r²SCAN gives ScPd3In2 [P4/mmm] a cell volume per atom of 18 Å^3/atom. r2SCAN+rVV10 gives Y5Sb4Te [I4/m] an E_form of -1.5 eV/atom. HSE06 gives In2TeS4 [I4/m] a calculated band gap of 2.4 eV. r²SCAN predicts that Y4SiAs2Se [I-4m2] has a R(450 nm) of 34 %, a R(550 nm) of 35 %, a R(633 nm) of 35 % and a R(650 nm) of 35 %. r2SCAN shifted to the HSE06 gap predicts that K3Cu2Cl9 [P-3m1] has a n∞ of 2.62, a high-frequency dielectric constant of 6.88, a 589 nm refractive index of 2.85, an optical birefringence (λ → ∞) of 0.004, a 589 nm birefringence of 0.134 and a photon energy at which the direct absorption coefficient reaches 1 μm⁻¹ of 1.32 eV. r2SCAN+rVV10 gives La2AsTe [R-3m] a number of electrons in occupied 5d states per La atom of 2.0, a number of electrons in occupied 4f states per La atom of 0.2, a barycentre of the filled part of the La 4f band referenced to the Fermi energy of -2.25 eV, a number of electrons in occupied 4s states per As atom of 1.5, a barycentre of the filled part of the As 4s band referenced to the Fermi energy of -10.59 eV and a number of electrons in occupied 4p states per As atom of 3.8. r2SCAN with spin–orbit coupling gives vanadium dioxyfluoride [Cc] a magnitude of the valence-band spin splitting of 0.00 meV, a SOC-induced conduction-band spin splitting of 15 meV and a conduction-band spin-splitting constant α of 0.07 eV Å. r²SCAN gives BaCaIr2N2 [P-4m2] a number of electrons in occupied 5p states per Ba atom of 6.0, a barycentre of the filled part of the Ba 5p band referenced to the Fermi energy of -13.23 eV, a number of electrons in occupied 5d states per Ir atom of 7.7, a barycentre of the filled part of the Ir 5d band referenced to the Fermi energy of -2.51 eV, a number of electrons in occupied 2p states per N atom of 4.2 and a barycentre of the filled part of the N 2p band referenced to the Fermi energy of -4.83 eV.